First-principles data

H₂(ads) → 2 H(ads) on Mo(321) covered with 3.0 (CH₃)₃CN nm⁻², A = 1.67 nm²
functional: rev-vdW-DF2
remark: this method missed its lab check on clean surfaces' barriers; the layer rearranges into a higher form than its reference, and a lower one may exist; an adsorbed state may be short-lived; it may split as it lands; the layer has a lower arrangement that the search missed; the search may have missed a lower arrangement of the layer
activation energy (Ea) relative to the adsorbed reactant state: 0.01 eV

polar orthorhombic (Pca21) Hf0.5Zr0.5O2 with La on 6.25% of the cation sites and H on 3.12% of the anion sites, stress-free, one quasi-random Hf15Zr15La2O62H2 cell, uniform polarization reversal through the tetragonal structure
functional: DFT (LDA)
remark: not checked against measurements
ferroelectric switching energy barrier: 62.0 meV per formula unit
energy offset of the reversed-polarization state from the starting state, without dopant migration: 37.4 meV per formula unit
Ps along c (ΔP/2): 50.3 μC/cm2

bare Ni(100) surface, etch step CH3F(g) → CH3 (on 2 Ni) + F (on 2 Ni) (CH3F breaking its C-F bond), cell area 0.96 nm²
functional: r2SCAN+rVV10
remark: not checked against measurements
initial-state adsorption energy E_ads (negative values indicate binding): -0.41 eV
energy of the product relative to the separated reactants: -1.91 eV

the reaction CH2CH* → CH2C* + H* on Ir(100)
functional: rev-vdW-DF2
remark: this method missed its lab check
activation energy (Ea) relative to the adsorbed reactant state: 0.80 eV

Sc-W co-doped Pbcn Hf₀.₅Zr₀.₅O₂ (12.5 cat.% Sc, 6.25 cat.% W), unstressed, disorder represented by a single Hf₁₃Zr₁₃Sc₄W₂O₆₄ quasirandom cell
functional: r2SCAN+rVV10
remark: not checked against measurements
energy relative to the polar orthorhombic Pca2_1 phase: 49.6 meV per formula unit

interstitial O in amorphous In-Ga-Zn oxide (In:Ga:Zn = 1:1:2), at a site where it rests at charge 0 as a peroxide ion, with O bonded to Ga at 1.89 Å, Ga at 1.97 Å, and O bonded to Zn at 2.10 Å, In at 2.14 Å, Fermi level at the conduction band minimum, against ½O2
functional: HSE06 (relaxed in HSE06)
remark: a learned potential made the glass; not checked against measurements, and a related check on crystals missed; one site in one model; a lower form of another sort isn't counted
E_f (q = -1): 0.28 eV

the reaction Al(CH3)2Cl* → Al(CH3)Cl* + CH3* on Al-terminated γ-TiAl(110) precovered with 8.8 CH3 per nm², 1.37 nm² cell
functional: rev-vdW-DF2
remark: this method missed its lab check on clean surfaces' barriers; the layer has a lower arrangement that the search missed; the barrier may be too high, as the path starts above the reactants' lowest state; the saddle has no imaginary mode on a rigid slab; the surface itself rearranges; counts from the reactant's rearranged layer; the top may be too high, as its layer is in a higher form than the reactant's; the search may have missed a lower arrangement of the layer; may include a further rebuilding of the surface; the layer is metastable; DFT didn't follow the whole path; it binds differently on the clean surface
transition-state destabilization relative to the clean surface, both energies referenced to the gas (positive = less stable): 1.37 eV

non-crystalline In–Ga–Zn oxide with [In]:[Ga]:[Zn] = 1:3:2, O atom (bonded to 1 In, 1 Ga and 1 Zn; 2.94 Å from the defect) at an O vacancy (charge 0; the missing O was bonded to 2 In and 1 Ga; nearest metals In at 1.3 Å, In at 1.8 Å, Ga at 2.9 Å, Zn at 3.3 Å and Zn at 3.5 Å)
functional: HSE06 on r2SCAN geometries
remark: such values missed their lab check; a learned potential made the glass
C_Q (e²qQ/h) of ¹⁷O: 4.85 MHz

antipolar orthorhombic (Pbca) HfO2 with S on 1.56% of the anion sites, Hf₃₂O₆₃S supercell, cell shape and volume relaxed to zero stress
functional: DFT-r2SCAN
remark: not checked against measurements
energy relative to the polar orthorhombic Pca2_1 phase: -18.1 meV per formula unit

amorphous In-Zn mixed oxide with a molar In-to-Zn ratio of 1:5, Zn atom (bonded to 4 O; 3.38 Å from the defect) at an O vacancy (charge +2; the missing O was bonded to 4 Zn; nearest metals Zn at 1.9 Å, Zn at 1.9 Å, Zn at 2.1 Å, Zn at 2.3 Å and Zn at 3.4 Å)
functional: HSE06 on r2SCAN geometries
remark: such values missed their lab check; a learned potential made the glass; includes a lasting rearrangement of the glass
C_Q(⁶⁷Zn): 19.2 MHz

non-crystalline In–Ga–Zn oxide with [In]:[Ga]:[Zn] = 10:1:1, H atom (of a hydroxyl; nearest O at 1.043 and 1.42 Å; its O has In at 2.01 Å (which has 5 O), In at 2.16 Å (6 O), In at 2.49 Å (5 O)) at interstitial H (charge +1; as a hydroxyl; nearest metals In at 2.5 Å, In at 2.6 Å, In at 2.6 Å, In at 2.7 Å and In at 3.2 Å)
functional: LAK on r2SCAN geometries
remark: such values missed their lab check, which had only other elements; a learned potential made the glass
C_Q(²H): 0.107 MHz
asymmetry parameter η of the electric field gradient tensor: 0.10

H₃PO₄-assisted Si-Ge hydrolysis step in aqueous etching of SiGe (modeled by the SiH(GeH₃)(OH)-GeH₃ cluster), with 3 extra water molecules treated explicitly, 1 mol L⁻¹ etchant, direct pathway involving no adduct
functional: r2SCAN-D4/SMD//B3LYP-D4
remark: this method missed its lab check; the change with temperature is unreliable; ωB97M-V's barriers for Ge and SiGe are far above those from measured etch rates
log10 of the Eyring rate constant per bond (s⁻¹) at 80 °C and 1 M etchant: -2.3
log10 of the Eyring rate constant per bond (s⁻¹) at 160 °C and 1 M etchant: -1.5

BaTiO₃ (perovskite, 8 f.u. cell, 4 Na in place of Ba, 4 Ta in place of Ti), 1 SQS, stress = 0, SG Cc, pseudocubic a ≤ b ≤ c
functional: PBEsol on r2SCAN+rVV10 geometries
remark: not checked against measurements
⟨Z*aa⟩ of Ti: 6.63 e
average Born effective charge of Ti along the b axis: 6.33 e
mean cc component of the Born effective charge tensor of Ti: 6.33 e
⟨Z*aa⟩ of Ta: 8.20 e
average Born effective charge of Ta along the b axis: 8.06 e
mean cc component of the Born effective charge tensor of Ta: 8.06 e

the intermediate in the aqueous cleavage of the Ge-Ge bond of Ge(GeH3)2(OH)-GeH3 (a cluster model of germanium) by HF2⁻ with NH4⁺, 3 further explicit waters, etchant at 1 mol/L, its parts already together, direct path with no adduct; at this point: with the bond broken and a new group on the center
functional: B3LYP-D4/C-PCM
distance between the central Ge and the leaving Ge: 4.344 Å
internuclear separation R(Ge–F) of the new bond: 1.864 Å
entering group–reaction centre–leaving group bond angle: 95 °

orthorhombic (Pca2_1) Hf₀.₅Zr₀.₅O₂(001) ferroelectric capacitor with O-terminated RuO₂(100) electrodes at zero bias, 8 cation planes thick, ordered alloy, rutile RuO2 strained to fit the film, abrupt single-domain model, polarization counted from cubic fluorite, with 1/2 O removed and 1/2 F added for each outermost cation at its top interface, polarized away from the top interface
functional: PBEsol on r2SCAN+rVV10 geometries
remark: not checked against measurements; sensitive to spin
through-thickness electric field in the film (positive along P, negative against it): -5.8 MV/cm

non-crystalline In–Ga–Zn oxide with [In]:[Ga]:[Zn] = 5:1:3, Zn atom (bonded to 4 O; 2.47 Å from the defect) at interstitial H (charge +1; as a hydroxyl; nearest metals Zn at 2.4 Å, Zn at 2.5 Å, Zn at 2.5 Å, In at 2.6 Å and In at 2.7 Å)
functional: HSE06 on r2SCAN geometries
remark: such values missed their lab check; a learned potential made the glass; the structure isn't a minimum in HSE06; includes a lasting rearrangement of the glass
C_Q(⁶⁷Zn): 25.3 MHz

Si(110), with one H on each top Si atom, then modified (added H: 9.6 per nm²), recoil ejection of H from the surface, kick along the outward normal to the H atom, which has 1 H-Si bond to the surface and is outermost, 1.25 nm² cell at 0 K
functional: r2SCAN molecular dynamics
remark: this method missed its lab check on differences between elements' cohesive energies
recoil ejection threshold: 3.83 eV
recoil threshold energy normalised by the frozen-atom removal energy: 1.03

free-standing (110)-cut membrane of rutile-structured TiO₂ (P42/mnm) comprising 6 cationic layers, 2×1 cell, bare, doped with 1 N for O and 1 F for O per 38 Å² cell, dopants in the outermost cation layer
functional: PBEsol on r2SCAN+rVV10 geometries
remark: the same calculation in r2SCAN+rVV10 missed its lab check
ΔE_seg referenced to the centre of the slab (negative favours segregation): -0.399 eV per N

HZO in Pc, Nᵢ, spin state with total moment 0 μB for defect charge -1 and 1 μB for defect charge -2
functional: r2SCAN + one-dimensional multiphonon theory with HSE06 coupling
remark: one charge is never the lowest (negative U); the host also self-traps holes; other routes probably dominate; such values missed their lab check badly, and real capture can be far faster
hole capture cross-section σp at room temperature via direct multiphonon emission, defect charge q = -2 before capture: 3.3e-19 cm²

amorphous Ga-Zn mixed oxide with a molar Ga-to-Zn ratio of 5:1, O atom (bonded to 3 Ga at 1.83 to 1.94 Å), no defects, quench #4
functional: LAK on r2SCAN geometries
remark: such values missed their lab check; a learned potential made the glass; the sign means little, as η is near 1
C_Q (e²qQ/h) of ¹⁷O: -4.52 MHz

amorphous Ga-Zn mixed oxide with a molar Ga-to-Zn ratio of 1:1, Ga atom (bonded to 4 O; 3.55 Å from the defect) at interstitial H (charge -1; as H on metal; nearest metals Zn at 1.6 Å, Zn at 2.0 Å, Zn at 3.2 Å, Ga at 3.2 Å and Zn at 3.5 Å)
functional: HSE06 on r2SCAN geometries
remark: such values missed their lab check; a learned potential made the glass; usually not the lowest form at this charge
C_Q (e²qQ/h) of ⁷¹Ga: 12.3 MHz

borosilicate glass with a 4:15 molar ratio of boron to silicon (model composition Si₃₀B₈O₇₂), reaction Si-O + NH3 → Si-NH2 + H-O of one molecule with one Si-O bond, single typical site: bond length 1.61 Å, Si under attack with 4 O neighbors, departing O with 2 Si neighbors and a bond angle of 144°
functional: r2SCAN on r2SCAN+rVV10 geometries
remark: the same calculation in r2SCAN+rVV10 missed its lab check on reaction energies; the glass is a bond-switching model
product-state energy with the free molecule plus empty glass as the zero of energy (negative = more stable): 1.03 eV

4H-silicon carbide, Y_Si, k configuration on the Si sublattice, M(q = 0) = 1 μ_B, M(q = -1) = 0 μ_B
functional: DFT-HSE06
remark: from an extrapolated curve; such barriers missed their lab check, and real ones can be far lower
Eb,p (classical, CC diagram, q = -1 before capture): 0.12 eV

tetragonal hafnium orthosilicate in I4₁/amd, Co_Hf, charge -2, spin 3/2, about Cs symmetry, nucleus: Hf with 8 O at 2.04 to 2.33 Å, 3.5 Å from the atom with the most spin
functional: DFT-HSE06
site spin magnetisation (Voronoi-cell integration): 0.001 electrons
d-projected spin magnetization within the atom's PAW sphere: 0.001 electrons